Simulation summary

Within DFT (r2SCAN), BaLuGe4N7 (P63mc) is found to have a splitting of the top two valence bands of 0.01 eV.

Within DFT (r2SCAN), KYBeF6 (P2_1/m) is found to have a splitting of the top two valence bands of 0.06 eV.

Ce3As2N2 (C2/m) was studied in DFT (r2SCAN), where its splitting of the top two valence bands equals 0.23 eV.

Li4PtTiO6 (C2) was studied in DFT (r2SCAN), where its splitting of the top two valence bands equals 0.29 eV.

Li2HgSiO4 (I-42m) was studied in DFT (r2SCAN), where its splitting of the top two valence bands equals 0.98 eV.

Within DFT (r2SCAN), K2CdAu4S4 (Ibam) is found to have a splitting of the top two valence bands of 0.04 eV.

kolbeckite (ScPO4·2H2O) was studied in DFT (r2SCAN), where its splitting of the top two valence bands equals 0.00 eV.

Within r2SCAN+rVV10, KLiZn2Br6 (C2/c) is found to have a splitting of the top two valence bands of 0.00 eV.